Computed values

formula	case	functional	remark	isotropic hyperfine constant a(²⁹Si) [MHz]	b(²⁹Si) (A∥ = a + 2b) [MHz]
diamond cubic silicon	Sn_Si–Fe_i pair, charge +1, spin 3/2, about C2v symmetry, nucleus: Si with 4 Si at 2.35 to 2.39 Å and 1 Fe at 2.79 Å, 2.79 Å from the atom with the most spin	r2SCAN on HSE06 geometries	the isotropic part lacks core polarization	-3.06	0.96